{"compound": "MoReSSe3", "space_group": "P3m1, #156", "method": "rSCAN", "remark": "doubtful: it includes the strain energy of another functional's geometry", "formation energy [eV per atom]": -0.5}
{"compound": "Sn2SrCaSe6", "space_group": "Fm-3m, #225", "method": "SevenNet-l3i5 (machine-learned potential)", "volume [Å³ per atom]": 29}
{"compound": "HfTi2SrO6", "space_group": "R32, #155", "method": "HSE06", "largest spin moment on one atom [μB]": 0.632}
{"compound": "L11 PtCu", "space_group": "R-3m, #166", "method": "EAM (force field)", "volume [Å³ per atom]": 13}
{"compound": "GeBiSbTe4", "system": "ultrathin sheet, ε_biax = +1.2% in plane", "method": "HSE06", "remark": "doubtful", "electron affinity [eV]": 5.1}
{"compound": "TiSnBa2O6", "space_group": "Fm-3m, #225", "system": "biaxial ε_∥ = +2%, (001) plane", "method": "vdW-DF-C09", "theoretical band gap [eV]": 2.4}
{"compound": "W4SeS7", "space_group": "Cm", "system": "-3.6% biaxial strain in the (100) plane", "method": "PBE+D3(BJ)", "volume [Å³ per atom]": 17}
{"compound": "ScBaSiH", "space_group": "P-6m2, #187", "method": "GGA-PBEsol", "formation energy [eV per atom]": -0.5}
{"compound": "Mo2SSeTe2", "space_group": "P3m1, #156", "method": "r²SCAN+rVV10", "lattice constant a [Å]": 3.384, "lattice constant c [Å]": 13.49, "density [g/cm³]": 6.928, "mean distance to the nearest neighbour [Å]": 2.591}
{"compound": "L11 PtAg", "space_group": "R-3m", "method": "GGA-PBEsol", "longitudinal speed of sound in a polycrystal [km/s]": 4.223, "transverse speed of sound in a polycrystal [km/s]": 2.023, "elastic Debye temperature [K]": 271.2}
{"compound": "AlIrRuTi", "space_group": "P4mm, #99", "method": "HSE03", "theoretical band gap [eV]": 0.0}
{"compound": "Y3Co2Si2", "space_group": "Pbcm", "method": "GGA-PBE", "largest spin moment on one atom [μB]": 0.000}